Task: estimate the WC result for Sn on the Hf site (site 2 of 2) in Hf5NbN6 in R32 (20% Sn-doped).
Answer: near-Fermi-level density of states (DOS, window half-width ≈ 0.4 eV) 0.279 states/eV per atom